We ran PBEsol on Ni2AuSn4 (space group R-3m) (at 8 GPa) and found that its DOS within ~0.2 eV of E$_{F}$ is 0.323 states/eV per atom.